{"formula": "Hf5Co4Zn (110)", "sg": "P4/mmm, no. 123", "case": "8.9 Å thick film", "xc": "PBEsol", "work function [eV]": 4.0}